Computed values

Calculations on RbAlS2 (space group C2, No. 5) with WC (remark: doubtful: it includes the strain energy of another functional's geometry) yield a ΔE_f of -1.36 eV per atom.
With TM, we obtain for LaGa2Al4 (space group Cmmm, No. 65) (remark: doubtful: it includes the strain energy of another functional's geometry) a ΔE_f of -0.31 eV per atom.
Calculations on Y6RhZn5 (space group Cmmm, No. 65) with PBEsol yield a ΔE_f of -0.45 eV per atom.
Calculations on Cs2AgAuF6 (space group I4/mmm) with r²SCAN+D3(BJ) (remark: doubtful: it includes the strain energy of another functional's geometry) yield a ΔE_f of -1.96 eV per atom.
Calculations on SrMgSn (space group Pnma) with r2SCAN yield a ΔE_f of -0.67 eV per atom.
With rev-vdW-DF2, we obtain for Ta5Mo2 (space group R-3m) a ΔE_f of -0.12 eV per atom.
Calculations on Ba2Sr2P2O (space group I4/mmm) with HSE06 (remark: doubtful: it includes the strain energy of another functional's geometry) yield a ΔE_f of -1.67 eV per atom.
Calculations on ordered In0.75Al0.25Sb (space group C2/m, No. 12) with PBEsol yield a ΔE_f of 0.01 eV per atom.